Computed values

Calculations on tetragonal Cu3Pt (space group I4/mmm) with EAM (force field) yield an average volume per atom of 11.8 Å³ per atom.